Simulation summary

* gas-phase reaction SiMe3(NHiPr) → SiMe3(NH2) + propene: ωB97M(2)//PBE0-D3(BJ) (remark: not checked against measurements) one-step enthalpic barrier at 298 K 288.8 kJ mol⁻¹
* gas-phase reaction HfF4 + HCOOH → Hf(HCOO)F3 + HF: r2SCAN-D4//ωB97X-D3(BJ) (remark: the same calculation in ωB97M-V missed its lab check on activation energies; the saddle lies below the separated products) Δ‡H at 298 K (singlet PES, referenced to separated reactants) -22.6 kJ mol⁻¹
* the gas-phase reaction Al(N(CH3)2)2(acac) → Al(CH3C(O)CHC(CH2)O)(N(CH3)2) + HN(CH3)2, acac: acetylacetonate: rev-vdW-DF2//PBE0-D3(BJ) (remark: the same calculation in ωB97M-V missed its lab check on main-group barriers; the saddle lies below the separated products) enthalpy barrier at 298 K for one step 104.8 kJ mol⁻¹
* gas-phase reaction AsH2(nPr) → AsH3 + propene: r2SCAN-D4//PBE0-D3(BJ) (remark: not checked against measurements) one-step enthalpic barrier at 298 K 237.4 kJ mol⁻¹
* gas-phase reaction GaI3 + HF → GaFI2 + HI: PBE0-D3(BJ) (remark: not checked against measurements; the saddle lies below the separated products; the barrier from the reactants' complex may be much higher) ΔH‡ (298 K), one step, relative to separated reactants 33.8 kJ mol⁻¹, ΔS‡ (298 K, 1 bar), one step, relative to separated reactants -131 J/(mol K)
* gas-phase reaction Se(OMe)2 + H2O → Se(OH)(OMe) + MeOH: ωB97M(2)//PBE0-D3(BJ) (remark: not checked against measurements; the barrier from the reactants' complex may be much higher) ΔH‡ (298 K), one step, relative to separated reactants 117.2 kJ mol⁻¹
* gas-phase reaction HfCpCl3 + Si(OH)(CH3)(OSiH3)2 → Hf(OSi(CH3)(OSiH3)2)Cl3 + CpH, second reactant: a molecular model of a silanol beside a methyl; surface modeled: a low-k organosilicate: PW6B95-D3(BJ)//ωB97X-D3(BJ) (remark: not checked against measurements; another of the model's groups binds in the highest saddle, which may lie too low) Δ‡H at 298 K (singlet PES, referenced to separated reactants) 45.1 kJ mol⁻¹
* gas-phase reaction RhF3 + SiH4 → RhHF2 + SiH3F: CCSD(T)//ωB97M-V (remark: not checked against measurements; the program warned about an electronic state; a large T1 diagnostic; the reactants first form a complex; oxidative addition wasn't searched) ΔH‡ (298 K), one step, relative to separated reactants -65.6 kJ mol⁻¹
* gas-phase reaction CH3CH2OH → C2H4 + H2O: RPBE//PBE0-D3(BJ) (remark: the same calculation in ωB97M-V missed its lab check on main-group barriers) enthalpy barrier at 298 K for one step 235.8 kJ mol⁻¹
* gas-phase reaction GeH3(NiPr2) → GeH4 + iPrN=CMe2: ωB97M(2)//PBE0-D3(BJ) (remark: not checked against measurements) one-step enthalpic barrier at 298 K 302.0 kJ mol⁻¹
* the gas-phase protolysis MoCl4 + N2H4 → Mo(NH2NH)Cl3 + HCl: PBE0-D3(BJ)//ωB97X-D3(BJ) (remark: the same calculation in ωB97M-V missed its lab check on activation energies; the saddle lies below the separated products) activation enthalpy at 298 K relative to the separated reactants on the triplet surface -28.0 kJ mol⁻¹
* the gas-phase reaction GeI4 + H2O → GeI3(OH) + HI: ωB97M-V//PBE0-D3(BJ) (remark: not checked against measurements; the barrier from the reactants' complex may be much higher) ΔH‡ (298 K), one step, relative to separated reactants 98.9 kJ mol⁻¹, single-step activation free energy from separated reactants at 298 K and 1 bar 140 kJ mol⁻¹, single-step activation free energy from separated reactants at 500 K and 1 bar 168 kJ mol⁻¹, single-step activation free energy from separated reactants at 700 K and 1 bar 197 kJ mol⁻¹
* the gas-phase reaction Zn(vinyl)2 → ZnH(vinyl) + C2H2: PBE0-D3(BJ) (remark: not checked against measurements) one-step enthalpic barrier at 298 K 235.4 kJ mol⁻¹, entropy change from reactants to transition state at 298 K and 1 bar, one step -7 J/(mol K)
* gas-phase reaction Sn(tBu)(NMe2)3 → SnH(NMe2)3 + Me2C=CH2: PBE0-D3(BJ) (remark: not checked against measurements) one-step enthalpic barrier at 298 K 295.1 kJ mol⁻¹, entropy change from reactants to transition state at 298 K and 1 bar, one step -3 J/(mol K)
* gas-phase reaction AlH2(tBu) → AlH + isobutane: CCSD(T)//PBE0-D3(BJ) (remark: not checked against measurements) one-step enthalpic barrier at 298 K 229.7 kJ mol⁻¹
* gas-phase reaction SiH3CH3 → SiHCH3 + H2: rev-vdW-DF2//PBE0-D3(BJ) (remark: the same calculation in ωB97M-V missed its lab check on main-group barriers) enthalpy barrier at 298 K for one step 226.5 kJ mol⁻¹
* gas-phase reaction HCl + Si(OH)(OSiH3)3 → H2O + SiCl(OSiH3)3, second reactant: a molecular model of a lone silanol; surface modeled: silica: r2SCAN-D4//ωB97X-D3(BJ) (remark: not checked against measurements) Δ‡H at 298 K (singlet PES, referenced to separated reactants) 75.8 kJ mol⁻¹
* the gas-phase reaction Co(iPr-amd)2 → Co(iPr-amd)(CH3) + CH3CH(CH3)NCNCH(CH3)CH3, iPr-amd: N,N'-diisopropylacetamidinate: ωB97M(2)//PBE0-D3(BJ) (remark: the same calculation in ωB97M-V missed its lab check on main-group barriers; the saddle lies below the separated products; a bond opens before this saddle, over an unknown barrier) enthalpy barrier at 298 K for one step 234.7 kJ mol⁻¹
* gas-phase reaction SiF3(NEtMe) → SiHF3 + MeN=CHMe: r2SCAN-D4//PBE0-D3(BJ) (remark: not checked against measurements) one-step enthalpic barrier at 298 K 274.2 kJ mol⁻¹
* gas-phase reaction ZnMe(StBu) → ZnMe(SH) + Me2C=CH2: r2SCAN-D4//PBE0-D3(BJ) (remark: not checked against measurements) one-step enthalpic barrier at 298 K 198.3 kJ mol⁻¹
* gas-phase reaction Co(MeCp)2 + NH3 → Co(MeCp)(NH2) + MeCpH: ωB97M(2)//PBE0-D3(BJ) (remark: not checked against measurements; the saddle lies below the separated products; far from the other functionals; a ground state's spin is unsure; the products need a change of spin; the barrier from the reactants' complex may be much higher) ΔH‡ (298 K), one step, relative to separated reactants 172.7 kJ mol⁻¹
* gas-phase reaction TiCp2Me2 + H2 → TiCpHMe2 + CpH: CCSD(T)//PBE0-D3(BJ) (remark: not checked against measurements) ΔH‡ (298 K), one step, relative to separated reactants 225.6 kJ mol⁻¹
* the gas-phase reaction Zn(iPr)2 + H2O → Zn(iPr)(OH) + C3H8: CCSD(T)//PBE0-D3(BJ) (remark: not checked against measurements; the barrier from the reactants' complex may be much higher) ΔH‡ (298 K), one step, relative to separated reactants 73.8 kJ mol⁻¹
* the gas-phase reaction GaCp + H2O → Ga(OH) + CpH: CCSD(T)//PBE0-D3(BJ) (remark: not checked against measurements; the barrier from the reactants' complex may be much higher) ΔH‡ (298 K), one step, relative to separated reactants 80.1 kJ mol⁻¹